Computed values

the reaction of NbI5 with SiH2Cl2 to form Nb(SiHCl2)I4 and HI in the gas phase was studied in ωB97X-D3(BJ), where its r(H–I) for the bond formed in the second product equals 1.61 Å and its Mayer bond order between the newly bonded H and I atoms in the second product equals 0.99. the reactant-side complex in the gas-phase protolytic ligand exchange MoI4 + (CH3)2NNH2 → Mo(CH3N(CH3)NH)I3 + HI (triplet spin state) was studied in ωB97X-D3(BJ), where its r(H–I) for the bond made in the reaction equals 3.00 Å and its H–I Mayer BO (bond made in the reaction) equals 0.02. Within ωB97X-D3(BJ), an intermediate of the gas-phase protolysis Ta(OH)2I3 + H2O → Ta(OH)3I2 + HI (singlet, whose only reacting bonds are the old H-O and the new Ta-O) is found to have a r(H–I) for the bond made in the reaction of 2.12 Å and a H–I Mayer BO (bond made in the reaction) of 0.40.